PBE+D3(BJ) predicts that MoSeTe (R3m) (-1% biaxial strain in the (0001) plane) has a volume of 21.5 Å³/atom.